4H-SiC (space group P63mc), -1.5% biaxial strain in the (0001) plane by LDA -> theoretical direct band gap 3.253 eV [lab value: unstrained SiC (3C, F-43m): smallest direct gap = 6.0 eV (298 K)]
FeCl2 (space group R-3m), +0.75% biaxial strain in the (0001) plane by rev-vdW-DF2 -> strain perpendicular to the (0001) plane -0.492 %